DFT results

r2SCAN+rVV10 predicts that HNMe2 adsorbed on fluorinated bixbyite In2O3(111), with 3.4 bridging F per nm² (coverage 0.56 per nm², intact) has a shortest bond from adsorbate N to surface In of 2.31 Å, a shortest donor-H-to-acceptor distance in N-H···F hydrogen bonds from the adsorbate of 2.00 Å and a largest change in C-N bond length on adsorption of 0.022 Å.

PBE0-D3(BJ)/SMD//B3LYP-D4 with no outer waters gives the aqueous conversion of [Zn(C2H4NO2)(H2O)4]⁺ (octahedral, singlet, ligand bound by 1 O on N and 1 carbonyl O, protonated at amide N) to [Zn(C2H4NO2)(H2O)3]⁺ (trigonal bipyramidal, singlet, ligand bound by 1 O on N and 1 carbonyl O, protonated at amide N) (balanced by liquid water; ligand, in any protonation state: acetohydroxamate) (remark: not checked against measurements) a Gibbs energy change under standard-state conditions at 25 °C of 1.3 kJ mol⁻¹.

ωB97M-V//ωB97X-D3(BJ) gives gaseous RhH2Cl (name: chlorodihydridorhodium) (remark: a species has a lower, rearranged form) a ΔE for anion relaxation from the neutral equilibrium structure of -1.05 eV.

transition-state theory on ωB97M-V//r2SCAN+rVV10 gives the reaction GeH4(g) + Cl* → H* + GeH3Cl(g) (exchange with a surface group; the two bonds swap partners) at a surface Si atom on Cl-terminated Si(001)-(2×1) with one subsurface Ge atom directly below the reaction site (2.36 nm² cell) (remark: not checked against measurements) a log10 of the rate in s⁻¹ per unoccupied site for gas-phase reactant at 1 Torr crossing the barrier at 400 °C of -9.1, a log10 of the rate in s⁻¹ per unoccupied site for gas-phase reactant at 1 Torr crossing the barrier at 600 °C of -6.3, a log10 of the rate in s⁻¹ per unoccupied site for gas-phase reactant at 1 Torr crossing the barrier at 800 °C of -4.5 and a log10 of the rate in s⁻¹ per unoccupied site for gas-phase reactant at 1 Torr crossing the barrier at 1000 °C of -3.2.

r2SCAN predicts that an O atom (neighbours Ga at 1.82 Å (which has 4 O), Zn at 1.86 Å (3 O), Zn at 1.88 Å (3 O); 3.32 Å from the defect) at an O vacancy (charge 0; the missing O was bonded to 1 In, 1 Ga and 1 Zn; nearest metals In at 1.7 Å, Ga at 1.7 Å, Zn at 2.4 Å, Ga at 3.0 Å and Zn at 3.7 Å) in InGaZnO4 in a low-density amorphous state at 4.75 g/cm³ (remark: not checked against measurements; a learned potential made the glass; with the core hole its sign may differ) has an O 1s XPS binding energy shift (initial-state approximation) referenced to the mean of all O sites in the defect-free film of 0.10 eV and an initial-state O 1s core-level shift (CLS) from the same atom's binding energy in the pristine structure of 0.28 eV.

HSE06 on r2SCAN geometries predicts that zinc-blende SiC (3C, F-43m) with 3.7% Sn substitution on the C sublattice (1.8×10²¹ dopants/cm³) (periodic array of neutral dopants, at the undoped r2SCAN lattice, no spin-orbit coupling) (remark: not checked against measurements; the valence band edge is ill-defined) has a doping shift ΔE_v of the lowest-energy component of the split VB edge of -0.294 eV, a spectral weight (SW) of the lowest of the levels split from the top of the valence band of 74 %, a doping-induced shift of the second-lowest sublevel of the split valence band edge of 1.535 eV and a spectral weight of the second-lowest sublevel of the split valence band edge of 19 %.

r2SCAN predicts that polar orthorhombic (Pca21) Hf0.5Zr0.5O2 with Gd on 3.12% of the cation sites and Ta on 3.12% of the cation sites (stress-free, one quasi-random Hf15Zr15GdTaO64 cell) (remark: not checked against measurements) has a polycrystalline bulk modulus in the Hill approximation of 208 GPa and a Hill-averaged shear modulus of 109 GPa.

r2SCAN on HSE06 geometries gives Si-site B adjacent to O-site C in alpha-quartz silicon(IV) oxide (charge 0, spin 1/2, about C1 symmetry, nucleus: B with 2 O at 1.35 to 1.36 Å and 1 C at 1.55 Å, part of the defect, 1.55 Å from the atom with the most spin) a nuclear quadrupole coupling constant of ¹¹B of 4.10 MHz and a N↑ − N↓ in the atom's Voronoi cell of 0.006 electrons.

RPBE//rev-vdW-DF2 gives Al(CH3)Cl(ads) → Al(CH3)(ads) + Cl(ads) on the W(110) surface (remark: this method puts whole depositions too far uphill; a bond is so stretched that an adsorbate may be little more than its pieces) a ΔE_rxn (species adsorbed separately) of -0.40 eV.

B2GP-PLYP-D3(BJ)//ωB97X-D3(BJ) predicts that the gas-phase dissociative ionization e⁻ + mmp → Me2CO + CH2OMe⁺ + 2 e⁻ (parent molecule: 1-methoxy-2-methyl-2-propoxyl radical) (remark: not checked against measurements) has a thermochemical threshold E_th(0 K) of 6.79 eV.

r2SCAN+rVV10//rev-vdW-DF2 gives the reaction 27 Mo(s) + MoH2(EtCp)2(g) → 14 Mo2C(s) + 10 H2(g) (remark: this method missed its lab check, putting depositions too far uphill) an electronic contribution to the reaction energy of -5.66 eV, a Δ_rG at 200 °C, p_i = 1 bar for every gas of -13.03 eV, a Δ_rG at 300 °C, p_i = 1 bar for every gas of -14.07 eV and a Δ_rG at 400 °C, p_i = 1 bar for every gas of -15.15 eV.

ωB97X-D3(BJ) predicts that gaseous Mo(CO)(NH3)⁺ (sextet, cation of: ammine(carbonyl)molybdenum) has a stockholder (Hirshfeld) charge on Mo of 0.53 e, a Hirshfeld charge on the CO ligand of 0.14 e, a q_Hirshfeld(NH3) of 0.33 e, a Hirshfeld spin population ρ_spin(Mo) of 4.62, a sum of Hirshfeld spin populations on C and O of the carbonyl ligand of 0.29 and an ammine ligand spin population (Hirshfeld) of 0.09.

HSE06+rVV10 on r2SCAN+rVV10 geometries gives one Cr atom on free-standing monolayer h-BN with a single B vacancy whose 3 rim atoms are replaced by O (remark: the same calculation in r2SCAN+rVV10 missed its lab check) an adsorption energy at the most stable site, relative to the isolated atom (positive = bound) of 0.29 eV, a transition-state energy relative to the isolated atom, for passage through the sheet of 2.30 eV, an energy at the most stable site relative to an adatom on the pristine sheet of -0.10 eV and a transition-state energy for passing through the sheet, relative to an adatom on the pristine sheet of 2.49 eV.

scalar-relativistic ωB97M-V gives an isolated pair of neutral H and Ni atoms (lowest electronic state found, relative to the separate atoms) (remark: not checked against measurements) an interaction energy at a separation of 0.6 Å of 30.09 eV, an interaction energy at a separation of 0.7 Å of 16.03 eV, an interaction energy at a separation of 0.8 Å of 8.078 eV, an interaction energy at a separation of 0.9 Å of 3.343 eV, an interaction energy at a separation of 1 Å of 0.486 eV and an interaction energy at a separation of 1.1 Å of -1.217 eV.

r2SCAN with HSE06 band edges gives Ti-site Si in cubic strontium titanium trioxide an upper limit of the stable charge-state range of 2 e and a lowest stable defect charge state of 0.00 e.

ωB97M-V//ωB97X-D3(BJ) gives the product complex of the gas-phase ligand exchange MoCp2Cl2 + AlH3 → MoHCp2Cl + AlH2Cl (singlet) (remark: not checked against measurements) an enthalpy at 298 K with respect to the infinitely separated reactants of -238.3 kJ mol⁻¹.

r2SCAN gives an O atom (bonded to 2 In and 2 Zn; 3.60 Å from the defect) at interstitial H (charge +1; as a hydroxyl; nearest metals Zn at 2.5 Å, Zn at 2.6 Å, In at 2.8 Å, Zn at 2.9 Å and Zn at 3.0 Å) in amorphous In-Ga-Zn oxide (In:Ga:Zn = 2:1:2) (remark: such values missed their lab check; a learned potential made the glass) a ¹⁷O QCC (C_Q) of -1.83 MHz and an asymmetry parameter of the nuclear quadrupole interaction of 0.63.

PBEsol on HSE06 geometries gives interstitial H (charge -1; 2.3 Å into the amorphous Al2O3 from the interface; nearest its centre are H at 0.0 Å, Al at 1.7 Å and Al at 1.7 Å) in a stack of o-Hf0.5Zr0.5O2(100) on a-Al2O3 (remark: atoms' shifts narrowly missed their lab check; one small model of the interface; the alloy is an ordered stand-in; includes a wider rearrangement of the stack; atoms move off their sites) a change in O 1s binding energy on introducing the defect (initial-state model, single atom, lower in value of 2 kinds of site 2.6 Å from the defect centre) of -0.47 eV, a defect-induced chemical shift of the oxygen 1s binding energy (initial state, one atom, higher-valued of 2 environments at 2.6 Å from the defect centre) of -0.03 eV, a defect-induced initial-state O 1s core-level shift for one atom 2.7 Å from the defect center of -0.13 eV, a defect-induced initial-state O 1s core-level shift for one atom 2.9 Å from the defect center of -0.16 eV, a change in Al 2p binding energy on introducing the defect (initial-state model, single atom, lower in value of 2 kinds of site 3.0 Å from the defect centre) of -0.67 eV and a defect-induced chemical shift of the aluminum 2p binding energy (initial state, one atom, higher-valued of 2 environments at 3.0 Å from the defect centre) of -0.33 eV.

HSE06 predicts that MnP-type nickel monosilicide (Pnma, #62) (remark: not checked against measurements) has a ρ₀λ product along a (constant mean free path approximation) of 10.8 ×10⁻¹⁶ Ω m², a resistivity–mean free path product for transport along b, constant-λ approximation of 12.7 ×10⁻¹⁶ Ω m², a c-axis ρ₀λ figure of merit in the constant-mean-free-path approximation of 14.6 ×10⁻¹⁶ Ω m² and a (ρ₀λ)_avg, average over transport directions, constant mean free path of 12.5 ×10⁻¹⁶ Ω m².

r2SCAN+rVV10//rev-vdW-DF2 predicts that CH3C(O)2CHC(CH3)O(ads) → CH3C(O)2CHC(CH2)O(ads) + H(ads) on the Mo(111) surface (remark: the same calculation in rev-vdW-DF2 missed its lab check) has a barrier height from the adsorbed reactant to the transition state of 0.19 eV.

r2SCAN molecular dynamics gives the recoil ejection of OH from the surface of hydroxylated α-Al2O3(0001), with 15.3 bridging OH per nm² (kick along the outward normal to the group OH as a whole, which has 2 O-Al bonds to the surface and whose O lies 0.86 Å below the highest atom, 1.37 nm² cell at 0 K, one trajectory after a recoil of 8.56 eV) (remark: the fragment may still share charge with the slab where its flight was stopped) a ΔE_pot(t = 5.57 fs) of 0.99 eV, a ΔE_pot(t = 11.6 fs) of 2.28 eV, a ΔE_pot(t = 17.11 fs) of 3.08 eV, a ΔE_pot(t = 24.38 fs) of 3.80 eV, a ΔE_pot(t = 32.21 fs) of 4.34 eV and a ΔE_pot(t = 39.7 fs) of 4.77 eV.

ωB97X-D3(BJ) predicts that gaseous NCl3 (name: nitrogen trichloride) has an energy of zero-point vibrations of 0.187 eV.

RPBE gives Mn on the Sc site at the coincidence interface between Al3Sc(111) and O-terminated α-quartz SiO2(0001) (one solute atom per 0.87 nm², matched at 3:4 surface cells, rotated by 30°, SiO2 strained by 1.7% and 1.7%) (remark: the same calculation in r2SCAN missed its lab check; an idealized interface, with no sites tried inside the SiO2; the partner has distorted; a lower structure may exist; the conductor would break within itself first; the fracture surfaces are metastable; the bare oxygen-rich face may have a lower form) a Rice-Wang change in work of separation per solute atom, solute on the Al3Sc fracture surface (negative if embrittling) of -0.45 eV.

r2SCAN+rVV10 predicts that one Y atom on free-standing monolayer 1H-MoS2 with two neighbouring S vacancies in the upper face (remark: this method missed its lab check; the top is a crossing of two electronic states) has a transition-state energy relative to the isolated atom, for passage through the sheet of -1.11 eV, a relative energy of the pass-through transition state (zero: Y atom in its bulk) of 3.23 eV and a transition-state energy for passing through the sheet, relative to an adatom on the pristine sheet of 1.53 eV.